Simulation summary

HfTaInAl (space group P4mm) by hybrid DFT (HSE06) (remark: without LO-TO splitting) → ω<sub>max</sub>(Γ) 324 cm⁻¹
AlB<sub>2</sub>PAs<sub>2</sub> (space group Imm2), pressure: 15 GPa by DFT (r2SCAN) (remark: without LO-TO splitting) → ω<sub>max</sub>(Γ) 803 cm⁻¹
SrSnO<sub>3</sub> (space group Cmcm) by r2SCAN+D3(BJ)-ATM (remark: without LO-TO splitting) → ω<sub>max</sub>(Γ) 686 cm⁻¹
Co<sub>2</sub>Al<sub>2</sub>PbSi (space group Imma) by MACE-MPA-0 (machine-learned potential) (remark: without LO-TO splitting) → ω<sub>max</sub>(Γ) 365 cm⁻¹